Calculated properties

- Pt(CH2)(CH3)(cod) adsorbed on Si-terminated PtSi(011) (axes b < a < c), cod: 1,5-cyclooctadiene: rev-vdW-DF2 (remark: this method missed its lab check) E_f [reference phases: Pt(s), CH₄(g), H₂(g)] 7.75 eV